Simulation summary

Within PBEsol on HSE06 geometries, a nearest-neighbor C<sub>O</sub>–N<sub>O</sub> pair in alpha-Al<sub>2</sub>O<sub>3</sub> (R-3c) (charge +1, spin 1, about C1 symmetry, nucleus: Al with 5 O at 1.84 to 2.00 Å and 1 C at 2.14 Å, 2.14 Å from the atom with the most spin) (remark: the ground state is unsure; the isotropic part lacks core polarization) is found to have a ²⁷Al isotropic hyperfine coupling constant of 60.5 MHz and an axial part b of the aluminum-27 hyperfine interaction (A∥ = A<sub>iso</sub> + 2b) of 6.15 MHz. Within DFT-HSE06, an As<sub>Al</sub> center in 2H-AlN (charge +1, spin 1/2, about Cs symmetry, nucleus: Al with 4 N at 1.88 to 1.90 Å, 7.71 Å from the atom with the most spin, mean of 2 alike) (remark: this charge is never the stable one; rough, as it's sensitive to the k-mesh; the isotropic part lacks core polarization) is found to have a ²⁷Al isotropic hyperfine coupling constant of 5.80 MHz and an axial part b of the aluminum-27 hyperfine interaction (A∥ = A<sub>iso</sub> + 2b) of 0.28 MHz. An Al<sub>C</sub> center in diamond (C) (charge +1, spin 1, about C3v symmetry, nucleus: Al with 4 C at 1.76 to 1.81 Å, part of the defect, 1.81 Å from the atom with the most spin) was studied in DD-PBE0 on HSE06 geometries (remark: probably depends on the cell's size; the isotropic part lacks core polarization), where its ²⁷Al isotropic hyperfine coupling constant equals -33.5 MHz and its axial part b of the aluminum-27 hyperfine interaction (A∥ = A<sub>iso</sub> + 2b) equals -10.7 MHz. Within PBEsol on HSE06 geometries, a nearest-neighbor Al<sub>Ga</sub>–N<sub>i</sub> pair in wurtzite GaN (charge 0, spin 1/2, about C1 symmetry, nucleus: Al with 5 N at 1.85 to 2.15 Å, part of the defect, 1.85 Å from the atom with the most spin) (remark: the isotropic part lacks core polarization) is found to have a ²⁷Al isotropic hyperfine coupling constant of -4.76 MHz and an axial part b of the aluminum-27 hyperfine interaction (A∥ = A<sub>iso</sub> + 2b) of 2.28 MHz. A nearest-neighbor Al<sub>Si</sub>–Fe<sub>i</sub> pair in c-Si (charge 0, spin 3/2, about Cs symmetry, nucleus: Al with 4 Si at 2.38 to 2.49 Å and 1 Fe at 2.46 Å, part of the defect, 2.46 Å from the atom with the most spin) was studied in DD-PBE0 on HSE06 geometries (remark: the isotropic part lacks core polarization), where its ²⁷Al isotropic hyperfine coupling constant equals -4.87 MHz and its axial part b of the aluminum-27 hyperfine interaction (A∥ = A<sub>iso</sub> + 2b) equals -1.20 MHz.